DFT results

At the HSE06 level, monoclinic Zn3P2O8 [P2_1/c] shows a computed smallest valence-to-conduction band separation at the same k-point of 5.37 eV.

At the HSE06 level, monoclinic GeBO3 [Cm] shows a computed smallest valence-to-conduction band separation at the same k-point of 6.60 eV.